First-principles data

crystal & symmetry & theory & result \\
\hline
monoclinic SnPbAl₄O₈ & No. 6 & DFT-r2SCAN & electron effective mass 0.82 m_e \\
hexagonal La₂AgCuSi₂ & No. 187 & DFT-PBEsol & density of states within about 0.4 eV of the Fermi level 0.716 states/eV per atom \\